Simulation summary

Calculations on tBuCOOH adsorbed on amorphous SiO2 with 4.1 OH per nm² (non-dissociative adsorption, θ = 0.69 nm⁻²) with r2SCAN+rVV10 (remark: one small patch, and a learned potential made the glass; the surface is metastable, as it has a lower form) yield a deformation energy of the surface of 0.18 eV, an adsorbate distortion energy of 0.06 eV, an interaction energy between the distorted adsorbate and distorted surface of -1.56 eV and a non-local van der Waals contribution to the adsorption energy of -0.42 eV.
With HISS, we obtain for a near-interface interstitial H atom in the pseudomorphic Al$_{0.5}$Ga$_{0.5}$N-on-GaN(0001) stack (5.3 Å from interface 1 on the GaN side, Ga-polar GaN(0001)/Al$_{0.5}$Ga$_{0.5}$N, bound to 1 N in the +1 charge state and 3 Ga in the -1 state) (remark: one site in one model; a metastable level in HSE06; the same calculation in HSE06 missed its lab check) a thermodynamic charge transition level ε(0/-1) referenced to the GaN valence band maximum of 2.42 eV.
Calculations on a Zn atom (bonded to 4 O; 3.13 Å from the defect) at an O vacancy (charge +2; the missing O was bonded to 2 Ga and 1 Zn; nearest metals Ga at 1.6 Å, Zn at 1.9 Å, Zn at 2.5 Å, Ga at 2.8 Å and Zn at 3.1 Å) in amorphous InGaZnO4 with r²SCAN (remark: such values missed their lab check; a learned potential made the glass; includes a lasting rearrangement of the glass) yield a nuclear quadrupole coupling constant C_Q of ⁶⁷Zn of -9.0 MHz and an EFG tensor asymmetry of 0.16.
With ωB97M-V//ωB97X-D3(BJ), we obtain for LaCl$_3$(AsH$_3$)⁺ → AsH$_3$⁺ + LaCl$_3$ (gas phase) (remark: not checked against measurements) an energy change on dissociation at 0 K of 1.07 eV.